CsRbCu2F6 (I422)
functional: r2SCAN meta-GGA
bulk modulus: 39 GPa

LaYNi4Sn2 (P-6m2, #187)
functional: PET-OMat-S (machine-learned potential)
bulk modulus: 89 GPa

Cu2C3S3 (P-1, #2)
functional: DFT (PBEsol)
bulk modulus: 61 GPa

zinc tantalate (Imm2, #44)
functional: MACE-MPA-0 (machine-learned potential)
bulk modulus: 171 GPa

Ti3AgTe6 (R-3, #148)
functional: PET-OMAD-S (machine-learned potential)
bulk modulus: 41 GPa

Zr4CoNiPt2 (Pm)
functional: DFT (PBEsol)
bulk modulus: 165 GPa

Mg4ZnSTeSe3 (P1, #1)
functional: SevenNet-l3i5 (machine-learned potential)
bulk modulus: 45 GPa

Zr2AgAl2 (P4/mbm, #127)
functional: DFT (PBEsol)
bulk modulus: 115 GPa